First-principles data

otherwise H-covered 4H-SiC(000-1), reaction N2(g) → N2* (addition to dangling bonds; one N atom bonds to each site) at two neighbouring top atoms (bare C and bare C), 0.98 nm² cell by r2SCAN+rVV10 (remark: this method missed its lab check on barriers; a spin crossing wasn't calculated; its electronic state is in doubt) => E$_a$ from the adsorbed state 0.63 eV, transition-state energy relative to the separated reactants 0.51 eV, backward barrier from an intermediate 0.66 eV, overall energy barrier (largest rise from any state to a later one) 0.63 eV
hydroxylated alpha-phase Al$_2$O$_3$ (0001) with 15.3 × 10¹⁴ bridging OH groups per cm², surface O atom (bonded to H and 2 Al, and to Ru of the adsorbate; donating 2 H bonds to O; level with the adsorbate-free surface's top heavy atom; one of 2 alike) beside the adsorbed product of the step O-H* + Ru(EtCp)2 → O-Ru(EtCp)* + EtCpH, coverage 0.73 per nm² by PBEsol ΔSCF on r2SCAN+rVV10 geometries (remark: its lab check passed, but had no case like this; the product may have lower forms) => O 1s XPS binding energy referred to the vacuum level of the surface before adsorption and calibrated to a single measured peak 535.62 eV, O 1s binding energy shift relative to the substrate peak 1.28 eV
SiO$_2$/Al$_{0.25}$Ga$_{0.75}$N (polar faces), Si atom (bonded to 4 O at 1.59 to 1.64 Å; 6.0 Å into the amorphous SiO2 from the interface at the N face (000-1) of Al0.25Ga0.75N) in a stack by r2SCAN ΔSCF on HSE06 geometries (remark: atoms' shifts narrowly missed their lab check; one small model of the interface; the frozen core made Si's shifts 12% too large in test molecules) => ΔBE(Si 2p) vs. the amorphous SiO$_2$ interior mean -0.14 eV
cleavage of free TaF(OH)⁺ into Ta(OH) and F with the charge retained on the F fragment by ωB97M-V//ωB97X-D3(BJ) (remark: not checked against measurements) => dissociation energy (T = 0 K) 16.69 eV